Calculated properties

Task: estimate the r2SCAN meta-GGA result for CdSnSeTe [P3m1].
Answer: V/N 34.0 A^3/atom

Task: estimate the GGA-PBEsol result for YMn3Nb3Ge6 [#183] (under biaxial strain of +0.8% in the (0001) plane).
Answer: a-axis lattice constant 5.424 Å, lattice parameter c 8.304 Å, crystallographic density D$_{x}$ 7.599 g/cm^3, average nearest-neighbour interatomic distance 2.564 Å, min. Nb–1NN distance 2.712 Å and maximum first-shell Nb–neighbour separation r$_{max}$ 2.814 Å